{"compound": "AlB2-type yttrium diboride", "method": "SG4", "electronic DOS in a window of about ±0.4 eV centered on the Fermi energy [states/eV per atom]": 0.347}
{"compound": "Ag2Cu2Al intermetallic", "space_group": "P3m1, no. 156", "system": "neutral aluminum-on-copper antisite defect (AlCu) (site 2 of 4), simulation box of 40 atoms", "method": "PBEsol", "electronic DOS in a window of about ±0.4 eV centered on the Fermi energy [states/eV per atom]": 0.270}